[r2SCAN shifted to the HSE06 gap] orthorhombic At2 Bi3 Na1 O4 (Amm2, #38): index of refraction along a at a wavelength of 589 nm = 2.89, refractive index at 589 nm for light polarized along b = 2.90, refractive index for 589 nm light polarised parallel to the c-axis = 2.59
[r2SCAN+rVV10 shifted to the HSE06 gap] rhombohedral Pa1 S8 Tl3 U3 (R-3m, #166): n(E ⊥ c) at 589 nm = 1.77, refractive index for 589 nm light polarised parallel to the c-axis = 2.64
[r2SCAN shifted to the HSE06 gap] tetragonal Cl2 F4 K2 Pd1 (I4/mmm, #139): n(E ⊥ c) at 589 nm = 1.75, refractive index for 589 nm light polarised parallel to the c-axis = 2.18
[r2SCAN+U shifted to the HSE06 gap] orthorhombic Ba2 Co1 Cu2 La1 O7 (Pmmm, #47): index of refraction along a at a wavelength of 589 nm = 3.28, refractive index at 589 nm for light polarized along b = 3.68, refractive index for 589 nm light polarised parallel to the c-axis = 3.57